First-principles data

HgMg₆S₆Se (R3m, no. 160) | HSE06 hybrid DFT (remark: without LO-TO splitting) | maximum zone-center phonon frequency (no LO-TO splitting) 415 cm-1
AuAgZr (I4mm, no. 107), on the lattice of TiAgAu | r2SCAN meta-GGA | lowest zone-center optical phonon frequency (negative if imaginary) 145.2 cm-1